{"compound": "MgZnSe2", "space_group": "P-4m2", "system": "Ru on Zn's site, an ordered alloy, in the growth that favours it most, with chemical potentials relative to the elements of 0 eV for Ru and -0.83 eV for Zn", "method": "r2SCAN+rVV10 with HSE06 band edges", "remark": "an unsure finite-size correction; not checked against measurements", "defect formation energy ΔHD,q (q = +3, EF = EV) [eV]": 1.42}
{"compound": "elementary step Si2Cl6* → SiCl2SiCl3* + Cl* on the Ni/Si-terminated NiSi(111) surface precovered by 1.9 acac nm⁻²", "system": "1.54 nm² cell, acac: acetylacetonate", "method": "rev-vdW-DF2", "remark": "this method missed its lab check on clean surfaces' barriers; the clean surface's cell may differ in width", "transition-state energy relative to that on the clean surface, both referenced to the gas phase [eV]": 0.34}
{"compound": "reaction Rh(MeCp)(chd)* → Rh(chd)* + (MeCp)* on Rh(111) precovered with 10.2 H per nm²", "system": "1.57 nm² cell, chd: 1,3-cyclohexadiene", "method": "r2SCAN+rVV10//rev-vdW-DF2", "remark": "the same calculation in rev-vdW-DF2 missed its lab check on clean surfaces' barriers; the path may rise further; any barrier to entering the layer is left out; only an estimate, as no saddle converged; the slab's lower magnetic state isn't used", "TS energy vs. gas-phase reactant [eV]": -1.10}
{"compound": "the reaction SiHCl3* → SiHCl2* + Cl* on Si-terminated C54-TiSi2(111) precovered with 3.9 (Cp) per nm²", "system": "1.82 nm² cell", "method": "RPBE//rev-vdW-DF2", "remark": "the layer has a lower arrangement that the search missed", "TS energy vs. gas-phase reactant [eV]": 3.41}
{"compound": "amorphous In-Zn oxide (In:Zn = 1:2)", "system": "O atom (bonded to 1 In and 3 Zn; 3.06 Å from the defect) at an O vacancy with one H 4.2 Å away (charge -1; as H on metal; the missing O was bonded to 2 In and 2 Zn; the metals nearest to the vacant site are In at 1.6 Å, Zn at 2.0 Å, Zn at 2.5 Å, In at 3.1 Å and Zn at 3.3 Å)", "method": "LAK on r2SCAN geometries", "remark": "such values missed their lab check; a learned potential made the glass; it may ionize in a larger cell; metals trap two of the electrons, and in HSE06 such forms are almost never as stable as charge +1", "C_Q(¹⁷O) [MHz]": -1.61}
{"compound": "F–Si(100)(2×1) with one Si–F bond per dimer atom", "system": "surface F atom (bonded to Si of the adsorbate; 0.2 Å below the adsorbate-free surface's top heavy atom) beside reacted SiH3(NMe2) (split into C2H8FNSi (with F from the slab, with no bond to the surface) and H (on Si)), adsorbed at an areal density of 0.85/nm²", "method": "r2SCAN on r2SCAN+rVV10 geometries", "remark": "other products may be lower", "net Bader charge of the fluorine atom in the ground state [e]": -0.88, "Bader charge on core-ionised F, counting the hole's positive charge [e]": -0.07}
{"compound": "bare Ti(0001)", "system": "ordered monolayer of the carboxylic acid C7H6O2 (R-COOH → RCOO* + ½ H2, R = phenyl), 3.85 molecules per nm², 2 per cell", "method": "rev-vdW-DF2", "remark": "this kind of calculation missed its lab check; r2SCAN+rVV10's magnetism here may be an artefact; a carboxylate has bent over, and binds through its carbon too; without spin, though the layer may be magnetic", "coating thickness t (highest atom of the surface before coating to highest atom of the monolayer, H ignored) [Å]": 5.8}
{"compound": "an O vacancy with added N near the interface of amorphous Al2O3 on amorphous InGaZnO4", "system": "6.6 Å into the amorphous InGaZnO4 from interface 2", "method": "TASK", "remark": "one site in one model; the defect moves or rebonds away from this site; includes a wider rearrangement of the stack; an unsure charge correction; the same calculation in HSE06 missed its lab check", "(+5/-1) charge transition level above the a-InGaZnO4 VBM [eV]": 1.06}
{"compound": "amorphous In-Ga oxide (In:Ga = 3:1)", "system": "O atom (bonded to 4 In; 2.60 Å from the defect) at an O vacancy with one H 3.2 Å away (charge -1; as H on metal; the missing O was bonded to 4 In; the metals nearest to the vacant site are In at 1.8 Å, In at 1.8 Å, In at 2.4 Å, In at 3.8 Å and In at 3.8 Å)", "method": "LAK on r2SCAN geometries", "remark": "such values missed their lab check; a learned potential made the glass; metals trap two of the electrons, and in HSE06 such forms are almost never as stable as charge +1", "C_Q(¹⁷O) [MHz]": -1.49}
{"compound": "beta-Si3N4", "space_group": "P63/m", "system": "Al on Si's site next to Ti on Si's site, charge 0, spin 1/2, about C1 symmetry, nucleus: Ti with 4 N at 1.83 to 1.89 Å, part of the defect, 4.48 Å from the atom with the most spin", "method": "PBEsol on HSE06 geometries", "remark": "transition-metal guests' couplings missed their lab check", "A_iso(⁴⁷Ti) [MHz]": 0.23, "dipolar hyperfine constant T for ⁴⁷Ti (A∥ = a_iso + 2T) [MHz]": -0.03}
{"compound": "HfZrO4", "space_group": "Pc", "system": "C on O's site next to Ga on Hf's site, polar orthorhombic phase, Hf and Zr in alternate (001) planes, charge 0, spin 1/2, on the O site with 2 Hf and 1 Zr at a mean 2.11 Å, about C1 symmetry, nucleus: Zr with 7 O at 2.08 to 2.24 Å, 3.1 Å from the atom with the most spin", "method": "PBEsol on HSE06 geometries", "remark": "this charge is never the stable one", "CQ(⁹¹Zr) [MHz]": -34.9, "∫(ρ↑ − ρ↓) dV over the atom's Voronoi cell [electrons]": 0.014}
{"compound": "polar o-phase (Pca21) HfO2 (100) film with 6 layers of metal ions and vacuum on both sides", "system": "c is the polar axis, O adatoms bound as peroxide, 2 per 25 Å² on each surface", "method": "one-shot HSE06 on r2SCAN+rVV10 orbitals and geometries", "remark": "not checked against measurements; the bare film is only metastable", "ΔE per O added as peroxide (from bare film + O2, ΔE < 0 favourable) [eV]": 0.558, "change in ionization potential relative to the bare film (from the bulk VBM, averaged over both surfaces) [eV]": 1.09}